Calculated properties

rhombohedral Ba7PdB6O18 [R-3, No. 148] was studied in r2SCAN, where its average vibrational frequency of the barium atoms equals 100 cm⁻¹, its average vibrational frequency of the palladium atoms equals 245 cm⁻¹, its average vibrational frequency of the boron atoms equals 871 cm⁻¹ and its average vibrational frequency of the oxygen atoms equals 451 cm⁻¹. Within r2SCAN+rVV10, rhombohedral InBiTe2 [R3m, No. 160] is found to have an average vibrational frequency of the bismuth atoms of 64 cm⁻¹, an average vibrational frequency of the indium atoms of 56 cm⁻¹ and an average vibrational frequency of the tellurium atoms of 82 cm⁻¹. Within r2SCAN+U, NiSnO3 [R3c] is found to have an average vibrational frequency of the nickel atoms of 230 cm⁻¹, an average vibrational frequency of the tin atoms of 210 cm⁻¹ and an average vibrational frequency of the oxygen atoms of 461 cm⁻¹. Mg2MnNb2O8 [C2/c] was studied in r2SCAN+U, where its average vibrational frequency of the magnesium atoms equals 330 cm⁻¹, its average vibrational frequency of the manganese atoms equals 184 cm⁻¹, its average vibrational frequency of the niobium atoms equals 256 cm⁻¹ and its average vibrational frequency of the oxygen atoms equals 444 cm⁻¹. Within r2SCAN, cubic TiZrBa2O6 [Fm-3m, No. 225] is found to have an average vibrational frequency of the barium atoms of 110 cm⁻¹, an average vibrational frequency of the zirconium atoms of 221 cm⁻¹, an average vibrational frequency of the titanium atoms of 288 cm⁻¹ and an average vibrational frequency of the oxygen atoms of 370 cm⁻¹. KCu2NbS4 [Ama2] was studied in r2SCAN, where its average vibrational frequency of the potassium atoms equals 65 cm⁻¹, its average vibrational frequency of the copper atoms equals 135 cm⁻¹, its average vibrational frequency of the niobium atoms equals 232 cm⁻¹ and its average vibrational frequency of the sulfur atoms equals 251 cm⁻¹. tetragonal Ga4Ti2Er [I4/mmm, No. 139] was studied in r2SCAN, where its average vibrational frequency of the erbium atoms equals 100 cm⁻¹, its average vibrational frequency of the titanium atoms equals 217 cm⁻¹ and its average vibrational frequency of the gallium atoms equals 149 cm⁻¹. CuNb(PO4)2 [P21/m] was studied in r2SCAN, where its average vibrational frequency of the copper atoms equals 140 cm⁻¹, its average vibrational frequency of the niobium atoms equals 263 cm⁻¹, its average vibrational frequency of the phosphorus atoms equals 621 cm⁻¹ and its average vibrational frequency of the oxygen atoms equals 510 cm⁻¹. Within r2SCAN, SrRhF6 [P-1] is found to have an average vibrational frequency of the strontium atoms of 103 cm⁻¹, an average vibrational frequency of the rhodium atoms of 281 cm⁻¹ and an average vibrational frequency of the fluorine atoms of 315 cm⁻¹. Within r2SCAN, beta-YF3-type gadolinium trifluoride is found to have an average vibrational frequency of the gadolinium atoms of 145 cm⁻¹ and an average vibrational frequency of the fluorine atoms of 290 cm⁻¹. T2-phase Ta5GeB2 was studied in r2SCAN, where its average vibrational frequency of the tantalum atoms equals 161 cm⁻¹, its average vibrational frequency of the germanium atoms equals 232 cm⁻¹ and its average vibrational frequency of the boron atoms equals 515 cm⁻¹. Within r2SCAN, MoP [P-6m2] is found to have an average vibrational frequency of the molybdenum atoms of 224 cm⁻¹ and an average vibrational frequency of the phosphorus atoms of 354 cm⁻¹. tetragonal spinel cobalt manganite was studied in r2SCAN+U, where its average vibrational frequency of the cobalt atoms equals 207 cm⁻¹, its average vibrational frequency of the manganese atoms equals 278 cm⁻¹ and its average vibrational frequency of the oxygen atoms equals 445 cm⁻¹. orthorhombic AlGaN2 [Pmc2_1, No. 26] was studied in r2SCAN, where its average vibrational frequency of the gallium atoms equals 243 cm⁻¹, its average vibrational frequency of the aluminum atoms equals 436 cm⁻¹ and its average vibrational frequency of the nitrogen atoms equals 612 cm⁻¹. monoclinic BiSb3Se6 [P2_1/m, No. 11] was studied in r2SCAN+rVV10, where its average vibrational frequency of the bismuth atoms equals 65 cm⁻¹, its average vibrational frequency of the antimony atoms equals 100 cm⁻¹ and its average vibrational frequency of the selenium atoms equals 122 cm⁻¹. monoclinic yttrium disilicide (YSi2) [C2/m, No. 12] was studied in r2SCAN, where its average vibrational frequency of the yttrium atoms equals 150 cm⁻¹ and its average vibrational frequency of the silicon atoms equals 284 cm⁻¹. orthorhombic CuFeO5P [Pnma, No. 62] was studied in r2SCAN+U, where its average vibrational frequency of the copper atoms equals 203 cm⁻¹, its average vibrational frequency of the iron atoms equals 247 cm⁻¹, its average vibrational frequency of the phosphorus atoms equals 641 cm⁻¹ and its average vibrational frequency of the oxygen atoms equals 499 cm⁻¹. trigonal Cr2MnO8 [P-3, No. 147] was studied in r2SCAN+U+rVV10, where its average vibrational frequency of the manganese atoms equals 317 cm⁻¹, its average vibrational frequency of the chromium atoms equals 438 cm⁻¹ and its average vibrational frequency of the oxygen atoms equals 452 cm⁻¹. Ta3SBr7 [Cm] was studied in r2SCAN+rVV10, where its average vibrational frequency of the tantalum atoms equals 149 cm⁻¹, its average vibrational frequency of the sulfur atoms equals 330 cm⁻¹ and its average vibrational frequency of the bromine atoms equals 141 cm⁻¹. orthorhombic CH10AlFN2O6P2 [Cmcm, No. 63] was studied in r2SCAN+rVV10, where its average vibrational frequency of the fluorine atoms equals 331 cm⁻¹. monoclinic ReLi5O6 [C2/m, No. 12] was studied in r2SCAN, where its average vibrational frequency of the lithium atoms equals 361 cm⁻¹, its average vibrational frequency of the rhenium atoms equals 197 cm⁻¹ and its average vibrational frequency of the oxygen atoms equals 459 cm⁻¹. monoclinic AlB12C2 [Cm, No. 8] was studied in r2SCAN, where its phonon band centre equals 694 cm⁻¹, its Θ_D from the first moment of the phonon DOS equals 1331 K, its max. phononic bandgap width equals 29 cm⁻¹, its zero-point energy equals 129.0 meV per atom and its isochoric specific heat capacity (298 K) equals 0.933 J g⁻¹ K⁻¹. Within r2SCAN+U, monoclinic MoAlCa2O6 [P2_1/c, No. 14] is found to have an average vibrational frequency of the calcium atoms of 208 cm⁻¹, an average vibrational frequency of the aluminum atoms of 399 cm⁻¹, an average vibrational frequency of the molybdenum atoms of 272 cm⁻¹ and an average vibrational frequency of the oxygen atoms of 437 cm⁻¹. orthorhombic RhErSi [Pnma, No. 62] was studied in r2SCAN, where its average vibrational frequency of the erbium atoms equals 108 cm⁻¹, its average vibrational frequency of the rhodium atoms equals 141 cm⁻¹ and its average vibrational frequency of the silicon atoms equals 293 cm⁻¹. Within r2SCAN+U+rVV10, Cs3Mo2Cl9 [P63/mmc] is found to have an average vibrational frequency of the cesium atoms of 56 cm⁻¹, an average vibrational frequency of the molybdenum atoms of 180 cm⁻¹ and an average vibrational frequency of the chlorine atoms of 172 cm⁻¹. NiPdGaF6 [C2/c] was studied in r2SCAN+U, where its average vibrational frequency of the nickel atoms equals 232 cm⁻¹, its average vibrational frequency of the palladium atoms equals 104 cm⁻¹, its average vibrational frequency of the gallium atoms equals 252 cm⁻¹ and its average vibrational frequency of the fluorine atoms equals 312 cm⁻¹. Within r2SCAN, Ca2SiB2O7 [P-421m] is found to have an average vibrational frequency of the calcium atoms of 239 cm⁻¹, an average vibrational frequency of the silicon atoms of 583 cm⁻¹, an average vibrational frequency of the boron atoms of 785 cm⁻¹ and an average vibrational frequency of the oxygen atoms of 533 cm⁻¹. Within r2SCAN+rVV10, trigonal InKBr3 [P-3, No. 147] is found to have an average vibrational frequency of the potassium atoms of 97 cm⁻¹, an average vibrational frequency of the indium atoms of 118 cm⁻¹ and an average vibrational frequency of the bromine atoms of 92 cm⁻¹. Within r2SCAN+U, orthorhombic perovskite dysprosium cobaltate is found to have an average vibrational frequency of the dysprosium atoms of 142 cm⁻¹, an average vibrational frequency of the cobalt atoms of 329 cm⁻¹ and an average vibrational frequency of the oxygen atoms of 472 cm⁻¹. hexagonal Al4SiC4 was studied in r2SCAN, where its average vibrational frequency of the aluminum atoms equals 376 cm⁻¹, its average vibrational frequency of the silicon atoms equals 413 cm⁻¹ and its average vibrational frequency of the carbon atoms equals 645 cm⁻¹. Within r2SCAN+rVV10, monoclinic HgCu2SiTe2Se2 [C2, No. 5] is found to have a phonon band centre of 147 cm⁻¹, a Θ_D from the first moment of the phonon DOS of 283 K, a max. phononic bandgap width of 140 cm⁻¹, a zero-point energy of 27.4 meV per atom and an isochoric specific heat capacity (298 K) of 0.245 J g⁻¹ K⁻¹. Within r2SCAN, tetragonal Ta2La3N6 [I4/mmm, No. 139] is found to have an average vibrational frequency of the lanthanum atoms of 122 cm⁻¹, an average vibrational frequency of the tantalum atoms of 174 cm⁻¹ and an average vibrational frequency of the nitrogen atoms of 436 cm⁻¹.